Q: What does r²SCAN shifted to the HSE06 gap give for AcScGa2O6 in #148?
A: The direct absorption onset at α = 1 μm⁻¹ is 4.97 eV, the calculated absorption onset relative to the band gap is 0.09 eV, the direct absorption onset at α = 10 μm⁻¹ is 5.97 eV, the direct-transition absorption coefficient α(589 nm) is 0.00 per μm and the theoretical maximum power conversion efficiency of a 0.5 μm thick solar cell from direct absorption is 0.0 %.

Task: estimate the DFT (r2SCAN) result for MnGa2S4 in I-4.
Answer: zz component of the Mn electric-field-gradient tensor in its principal axis system 1.95 ×10²¹ V/m², EFG asymmetry parameter η at the Mn site 0.00, absolute value of the nuclear quadrupole coupling constant of manganese 15.6 MHz, highest Mn NQR frequency 4.67 MHz, zz component of the S electric-field-gradient tensor in its principal axis system -9.82 ×10²¹ V/m² and EFG asymmetry parameter η at the S site 0.73

Task: estimate the DFT (r2SCAN) result for Y2PtGa in P21/m.
Answer: Pt–Ga nearest-neighbor distance 2.78 Å and Y–Pt nearest-neighbor distance 2.94 Å

Task: estimate the DFT (r2SCAN) result for La3Pd4As4 in Immm.
Answer: atomic volume 21 A^3/atom